Simulation summary

Al2InGaAsSb3 (space group Amm2) by HISS+SOC => computed band gap 0.15 eV
ordered Sn0.5Ge0.25Si0.25O2 (space group C2/m) by DFT (r2SCAN) => transverse speed of sound in a polycrystal 4.522 km/s, elastic Debye temperature 689.3 K